LDA predicts that a neutral Y vacancy in a sheet of YHSe2 (32-atom cell) (remark: doubtful) has an electron affinity of 5.1 eV.
As measured, undoped Cu2ZnGeSe4 (phase not stated) has a band gap of 1.63 eV (direct). r²SCAN+SOC gives a Ti-for-Ge substitution in stannite-type copper zinc germanium selenide (1-in-4 replacement) a calculated widest gap near the Fermi level of 0.382 eV and a calculated gap between filled and empty levels of 0.382 eV.
optPBE-vdW predicts that the (010) surface of BaSr2RhO5 (barium strontium rhodium oxide) (space group #71) (11.9 Å slab) (remark: doubtful: the run may have ended in a false, metastable or unconverged electronic or spin state) has a density of states within about 0.2 eV of the Fermi level of 0.546 states/eV per atom and a largest spin moment on one atom of 0.000 μB.
PBEsol+SOC predicts that a Cl-for-Te substitution in 1T-platinum ditelluride (1-in-18 replacement) has a density of states within about 0.4 eV of the Fermi level of 0.436 states/eV per atom.
MACE-MPA-0 (machine-learned potential) predicts that neutral Al on the Ga site (site 1 of 2) in InGa2Al5P8 (indium gallium aluminum phosphide) (space group #6) (32-atom host supercell, chemical potentials taken from the elemental phases) has a formation energy of -0.4 eV.
HSE06 gives a (101)-oriented Hg2SiS4 surface (space group #121) (5.0 Å slab) a mean distance to the nearest neighbour of 2.198 Å, a distance between the film's outermost nuclei of 3.448 Å and a shortest distance between two atoms of 2.109 Å.
r²SCAN+D3(BJ) predicts that a freestanding sheet of Bi2Sb4STe8 (space group #8) (1 ML) has an electron affinity of 4.3 eV.
HSE12s gives a (100)-oriented intermetallic RhPt3 surface (space group #139) (3.9 Å slab) a calculated band gap of 0.0 eV.
r2SCAN predicts that intermetallic Mn2Fe4Co3Ni3 (space group #6) has a density of states within about 0.4 eV of the Fermi level of 0.803 states/eV per atom, a spin polarisation near the Fermi level of -49.54 % and a largest spin moment on one atom of 3.385 μB.
r2SCAN gives the (100) surface of Ru2Ni3Al5 (space group Cmmm) (8.1 Å film) a surface energy of 2.2 J/m2.
r2SCAN gives the neutral Au vacancy (13-fold site) in intermetallic MgAu8Al2 (space group #2) (33 atoms per supercell) a mean outward shift of the defect site's first shell of neighbours of -0.061 Å and a largest shift of a host atom of 0.245 Å.
r²SCAN+SOC gives neutral Zn on the Ir site in intermetallic ZrIr2Zn (space group #225) (32-atom host supercell, chemical potentials taken from the elemental phases) a formation energy of 1.2 eV.
SCAN+rVV10 gives Bi substituting for Mg in NiAs-type MgTe (space group P63/mmc) (1 in 24) (remark: doubtful: it includes the strain energy of another functional's geometry) a substitution energy of 3.1 eV.
HSE06 gives the (110) surface of InGa2As3 (indium gallium arsenide) (space group #20) (11.0 Å slab) an ionization energy of 4.9 eV.
r2SCAN gives a neutral Rh interstitial in CaRh2O6 (space group P-31m) (27-atom cell, from the pure elements) a formation energy of -2.0 eV.
r2SCAN predicts that In substituting for Ga in GaAl2P2Sb (space group I-4m2) (1 in 5) has a lattice constant a of 4.047 Å, a lattice constant c of 17.22 Å, a mean distance from the doped site to its 4 nearest neighbours of 2.567 Å and a change in volume per atom of 1.478 %.